Simulation summary

Q: What does B3LYP-D4/C-PCM give for TS1 for aqueous NH3-assisted In–As hydrolysis of the InAs model cluster In(OH)2(H2O)-AsH2 (3 further explicit waters, etchant at 1 mol/L, a path on which the metal first binds the new group; at this point: In-N forms)?
A: The In-As distance (bond to the leaving group) is 2.590 Å, the magnitude of the imaginary frequency is 159 cm-1, the In-N distance (forming bond) is 2.932 Å and the angle between the forming bond and the bond to the leaving group is 83 degrees.

Q: What does B3LYP-D4/C-PCM give for the InAs model cluster InCl2(H2O)-AsH2 at the second transition state of its indium–arsenic bond scission by HCl in aqueous medium (3 further explicit waters, etchant at 1 mol/L, its parts already together, a path on which the metal first binds the new group; at this point: H transfer)?
A: The In-As distance (bond to the leaving group) is 2.592 Å and the magnitude of the imaginary frequency is 755 cm-1.

Task: estimate the B3LYP-D4/C-PCM result for the second transition state in the aqueous oxidation of the In-As bond of In(OH)2(H2O)-AsH2 (a cluster model of InAs) by H2O2 (3 further explicit waters, etchant at 1 mol/L, multistep oxidation; at this point: 2 H transfers).
Answer: In-As distance (bond to the leaving group) 2.668 Å and magnitude of the imaginary frequency 697 cm-1

Task: estimate the B3LYP-D4/C-PCM result for transition state 1 in the aqueous-phase In–As scission of the InAs model cluster In(OH)2(H2O)-AsH2 by HCl (3 further explicit waters, etchant at 1 mol/L, its parts already together, a path on which the metal first binds the new group; at this point: In-Cl forms).
Answer: In-As distance (bond to the leaving group) 2.584 Å, magnitude of the imaginary frequency 68 cm-1, In-Cl distance (forming bond) 3.078 Å and angle between the forming bond and the bond to the leaving group 85 degrees

Task: estimate the B3LYP-D4/C-PCM result for the third saddle point along the reaction path for In–As bond rupture by HF in water-solvated In(OH)2(H2O)-AsH2 (cluster model for InAs) (3 further explicit waters, etchant at 1 mol/L, a path on which the metal first binds the new group; at this point: In-As breaks).
Answer: In-As distance (bond to the leaving group) 3.670 Å and magnitude of the imaginary frequency 49 cm-1

Task: estimate the ωB97X-D3(BJ) result for gaseous In(AsH3)⁺ (singlet, cation of: (arsine)indium).
Answer: In-As distance 3.002 Å

Task: estimate the B3LYP-D4/C-PCM result for the third transition state in the aqueous oxidation of the In-As bond of In(OH)2(H2O)-AsH2 (a cluster model of InAs) by H2O2 with H3O⁺ (3 further explicit waters, etchant at 1 mol/L, its parts already together, multistep oxidation; at this point: In-O forms).
Answer: In-As distance (bond to the leaving group) 2.750 Å, magnitude of the imaginary frequency 96 cm-1, In-O distance (forming bond) 3.031 Å and angle between the forming bond and the bond to the leaving group 85 degrees

Task: estimate the B3LYP-D4/C-PCM result for the fourth transition state in the aqueous cleavage of the In-As bond of In(OH)2(H2O)-AsH2 (a cluster model of InAs) by HF2⁻ (3 further explicit waters, etchant at 1 mol/L, a path on which the metal first binds the new group; at this point: In-As breaks).
Answer: In-As distance (bond to the leaving group) 3.835 Å and magnitude of the imaginary frequency 36 cm-1